DFT results

We ran r2SCAN+U on the (0001) surface of layered LiCoO2 [R-3m] (no spin) and found that its γ_surf is 1.26 J/m^2.
When ThAsSe [P4/nmm] is calculated with GGA-PBEsol, the volume is 23.4 Å³/atom.
We ran Boltzmann transport with scattering in proportion to the density of states (r2SCAN's bands fitted to HSE06's, with spin-orbit coupling) on Bi3InSe6 [No. 160] (temperature: 900, bands: hse06, doping: 19) and found that its Seebeck coefficient α at 900 K for 10¹⁹ cm⁻³ electron doping with relaxation time τ ∝ 1/DOS is -167 μV K⁻¹ and its Seebeck coefficient α at nh = 10¹⁹ cm⁻³ and T = 900 K with relaxation time τ ∝ 1/DOS is -55 μV K⁻¹.
We ran r2SCAN+rVV10 on the (210) face of half-Heusler TiPdSn [No. 216] and found that its γ_surf is 1.95 J/m^2.
We ran G0W0@r2SCAN on Ni4Cu3Si [No. 139] and found that its hot-electron lifetime at 2 eV (G0W0) is 7.1 fs, its inelastic mean free path (IMFP) of 2 eV electrons from G₀W₀ is 6.6 nm, its inelastic mean free path (IMFP) of 5 eV electrons from G₀W₀ is 1.6 nm, its inelastic lifetime τ of 2 eV holes in the G0W0 approximation is 2.5 fs and its G0W0 hole inelastic mean free path at 2 eV is 0.3 nm.
We ran r2SCAN+rVV10 on La(CN2)F [No. 63] and found that its formation energy is -1.94 eV/atom.
We ran r²SCAN on TiSn2 [No. 70] and found that its formation energy is -0.21 eV/atom.
When Sc3AsTe2 [No. 12] is calculated with r2SCAN, quasi-harmonic to first order, the r²SCAN orientation-averaged coefficient of linear thermal expansion at 300 K is 12.2 ×10⁻⁶ K⁻¹, the average linear thermal expansion coefficient from 300 to 1000 K calculated with r2SCAN is 12.9 ×10⁻⁶ K⁻¹, the r2SCAN Grüneisen parameter γ at 300 K is 1.546 and the constant-volume thermal pressure coefficient at 300 K from the r2SCAN functional is 2.58 MPa/K.